DFT results

When Ni1 P1 Ti1 (P-6m2) is calculated with HSE06, the computed VBM–CBM gap is 0.00 eV.
When Ca2 Ga1 In3 Te8 (Pm) (+2.4% isotropic strain within the (010) plane) is calculated with BLYP, the computed VBM–CBM gap is 0.83 eV.
When Bi1 Cs1 F6 Rb2 (R3) (+0.5% isotropic strain within the (0001) plane) is calculated with HSE06, the computed VBM–CBM gap is 6.20 eV.
When Al2B3As3Sb2 (Imm2) (at 8 GPa) is calculated with r2SCAN+D4, the computed VBM–CBM gap is 0.00 eV.
We ran MS2 on Al1 Mo2 W1 (P4/mmm) and found that its computed VBM–CBM gap is 0.00 eV.
When Mn4 S1 Te3 (R3m) is calculated with r2SCAN (remark: not the ground state), the computed VBM–CBM gap is 0.44 eV.
We ran HSEsol on Cs1 F6 K1 Zr1 (P312) (-4.5% isotropic strain within the (10-10) plane) and found that its computed VBM–CBM gap is 8.91 eV.
We ran SCAN on Ba1 In1 Sn1 Zn1 (R3m) and found that its computed VBM–CBM gap is 0.00 eV.
We ran AM05 on Co2MnNiB2 (Fmm2) (+1.5% shear strain between [001] and [100]) and found that its computed VBM–CBM gap is 0.00 eV.
We ran DD-r2SCANH on Br1 Cs6 H4 I1 (C2/m) and found that its computed VBM–CBM gap is 5.25 eV.
When Hg2 S1 Se1 (I4_1/amd) (at 2 GPa) is calculated with HSE06, the computed VBM–CBM gap is 0.00 eV.
We ran HISS on Al2 As3 Ga2 Sb1 (Fmm2) and found that its computed VBM–CBM gap is 1.67 eV.
When O1 Ti1 Y3 (Pm-3m) is calculated with LDA, the computed VBM–CBM gap is 0.00 eV.
When As4 Cu1 Zr2 (P-4m2) is calculated with TASK, the computed VBM–CBM gap is 0.00 eV.
When Ge2 Mg1 P4 Zn1 (I-4) (lattice parameters set to MgCdGe2P4 values) is calculated with HSE12s, the computed VBM–CBM gap is 1.79 eV.
When unstrained Si3N4 (c (cubic), Fd-3m) is measured, the band gap is 4.8 eV. When spinel silicon nitride (+3% isotropic strain within the (111) plane) is calculated with WC, the computed VBM–CBM gap is 2.60 eV.
When Al4 Sr1 Y1 (F-43m) (+0.5% isotropic strain within the (110) plane) is calculated with HSE06, the computed VBM–CBM gap is 0.00 eV.
When Mo1 Ni1 Si3 Zr1 (Amm2) (lattice parameters set to ZrHfNiSi3 values) is calculated with WC, the computed VBM–CBM gap is 0.00 eV.
When Cl6 Cu2 In1 Tl1 (R-3) is calculated with evGW0@r2SCAN, the computed VBM–CBM gap is 3.27 eV.
When Li6OTe2 (P-3m1) is calculated with GW (G0W0@PBEsol), the computed VBM–CBM gap is 2.56 eV.
We ran r2SCAN on ScHfTaO6 (P42nm) (+4.5% uniaxial strain along [100]) and found that its computed VBM–CBM gap is 3.88 eV.
When unstrained YN (Fm-3m) is measured, the band gap is 1.5 eV. When rock-salt yttrium nitride (-1.5% axial strain in the [001] direction) is calculated with HISS, the computed VBM–CBM gap is 1.52 eV.
We ran HSE06 on Al3 As2 Sb1 (I-4m2) (-4.5% isotropic strain within the (001) plane) and found that its computed VBM–CBM gap is 1.31 eV.
Experimentally, unstrained ZnSe (F-43m) has a band gap of 2.67 eV (300 K, direct). When zinc-blende ZnSe (F-43m) (+1.5% uniaxial strain along [111]) is calculated with HSE06, the computed VBM–CBM gap is 2.36 eV.